Computed values

According to rev-vdW-DF2, an ordered monolayer of the thiol C18H38S (R-SH → RS* + H*, R = octadecyl, H* on a surface anion) on pristine (10-10) face of AlN (coverage 4.32 molecules nm⁻², 2 per surface cell) has a gauche defect count of the molecular tails of 0 per cell, a mean count of surface attachment bonds of 1.5 per molecule and a mean bonding distance between sulfur in the molecule and aluminum in the surface of 2.39 Å. At the rev-vdW-DF2 level, an ordered monolayer of the thiol C4H10S (R-SH → RS* + ½ H2, R = butyl) on clean Co(0001) (coverage 5.44 molecules nm⁻², 2 per surface cell) shows a gauche defect count of the molecular tails of 0 per cell, a mean count of surface attachment bonds of 3 per molecule and a mean bonding distance between sulfur in the molecule and cobalt in the surface of 2.35 Å. At the rev-vdW-DF2 level, an ordered monolayer of the alkyne C20H38 (R-C≡CH → RCC* + ½ H2, R = octadecyl) on clean Cu(100) (coverage 3.94 molecules nm⁻², 1 per surface cell) shows a gauche defect count of the molecular tails of 0 per cell, a mean count of surface attachment bonds of 6 per molecule and a mean bonding distance between carbon in the molecule and copper in the surface of 2.12 Å. At the rev-vdW-DF2 level, an ordered monolayer of the sulfonic acid C4H10O3S (R-SO3H → RSO3* + ½ H2, R = butyl) on clean Mo(110) (coverage 4.77 molecules nm⁻², 1 per surface cell) shows a gauche defect count of the molecular tails of 0 per cell, a mean count of surface attachment bonds of 3 per molecule and a mean bonding distance between oxygen in the molecule and molybdenum in the surface of 2.24 Å. According to rev-vdW-DF2, an ordered monolayer of the phosphonic acid C18H39O3P (R-PO(OH)2 → RPO3H* + H*, R = octadecyl, H* on a surface anion) on bare rutile SnO2(110) (coverage 2.33 molecules nm⁻², 1 per surface cell) (remark: sensitive to the slab's thickness; protons moved, so the layer isn't quite the equation's product) has a gauche defect count of the molecular tails of 0 per cell, a mean count of surface attachment bonds of 2 per molecule and a mean bonding distance between oxygen in the molecule and tin in the surface of 2.06 Å. According to rev-vdW-DF2, an ordered monolayer of the alkyne C12H5F17 (R-C≡CH → RCC* + ½ H2, R = 1H,1H,2H,2H-perfluorodecyl) on clean W(110) (coverage 3.54 molecules nm⁻², 1 per surface cell) has a gauche defect count of the molecular tails of 0 per cell, a mean count of surface attachment bonds of 6 per molecule and a mean bonding distance between carbon in the molecule and tungsten in the surface of 2.21 Å. At the rev-vdW-DF2 level, an ordered monolayer of the sulfonic acid C10H5F17O3S (R-SO3H → RSO3* + H*, R = 1H,1H,2H,2H-perfluorodecyl, H* on a surface anion) on unmodified HfO$_2$(-111) in the monoclinic phase (coverage 3.44 molecules nm⁻², 3 per surface cell) shows a gauche defect count of the molecular tails of 0 per cell, a mean count of surface attachment bonds of 2 per molecule and a mean bonding distance between oxygen in the molecule and hafnium in the surface of 2.25 Å. At the rev-vdW-DF2 level, an ordered monolayer of the aminosilane C16H37NSi (O-H* + R-SiMe2(NMe2) → O-SiMe2R* + HNMe2, R = dodecyl) on α-quartz SiO$_2$(0001) with a surface concentration of geminal silanols of 9.7 × 10¹⁴ cm⁻² (coverage 1.95 molecules nm⁻², 2 per surface cell) shows a gauche defect count of the molecular tails of 0 per cell, a mean count of surface attachment bonds of 1 per molecule and a mean bonding distance between silicon in the molecule and oxygen in the surface of 1.71 Å.